Simulation summary

We ran DD-PBE0 on HSE06 geometries on hafnium-site niobium (Nb_{Hf}) in monoclinic hafnium(IV) oxide (charge -1, spin 1, about C1 symmetry, nucleus: Hf with 7 O at 2.06 to 2.25 Å, 3.38 Å from the atom with the most spin) and found that its ∫(ρ↑ − ρ↓) dV over the atom's Voronoi cell is 0.013 electrons.

We ran PBEsol on HSE06 geometries on substitutional nickel (Ni_{Si}) in Si (elemental silicon) (charge -2, spin 1, about C3v symmetry, nucleus: Ni with 4 Si at 2.25 to 2.26 Å, part of the defect and with the most spin) and found that its ∫(ρ↑ − ρ↓) dV over the atom's Voronoi cell is 0.624 electrons.

We ran r2SCAN on HSE06 geometries on an oxygen–fluorine defect pair (O_{C}–F_{i}) in 4H-carborundum (4H polytype, charge 0, spin 1/2, on the quasi-cubic site of C, about Cs symmetry, nucleus: C with 4 Si at 1.87 to 1.89 Å, 4.46 Å from the atom with the most spin, mean of 2 alike) and found that its ∫(ρ↑ − ρ↓) dV over the atom's Voronoi cell is 0.014 electrons.

When a fluorine–hydrogen defect pair (F_{i}–H_{i}) in alpha-quartz silicon(IV) oxide [P3221, No. 154] (charge +1, spin 1/2, about C1 symmetry, nucleus: Si with 4 O at 1.60 to 1.81 Å and 1 F at 1.63 Å, 1.81 Å from the atom with the most spin) is calculated with r2SCAN on HSE06 geometries (remark: HSE06, which gave the structure, may spread the hole too far), the ∫(ρ↑ − ρ↓) dV over the atom's Voronoi cell is -0.009 electrons.

We ran r2SCAN on HSE06 geometries on Mn on Si's site in beta-Si3N4 [P63/m] (charge -1, spin 2, about Cs symmetry, nucleus: Si with 4 N at 1.67 to 1.75 Å, 3.08 Å from the atom with the most spin, mean of 4 alike) and found that its ∫(ρ↑ − ρ↓) dV over the atom's Voronoi cell is 0.016 electrons.